Simulation summary

* Si [#227], interstitial ruthenium atom at a 30° Shockley partial dislocation, Burgers vector 1/6⟨112⟩, line along ⟨110⟩, glide plane (111), core structure: glide set, with its core atoms paired along the line, one defect per 15.4 Å of line: r²SCAN nearest-neighbour distance of Ru in the bulk, charge state 0 2.44 Å, Löwdin charge of Ru in the bulk, charge state 0 0.22 e, m_Hirshfeld(Ru) in the bulk, q = 0 0.96 Bohr magnetons, defect-induced volume change upon relaxation in the bulk, charge 0 2.2 Å³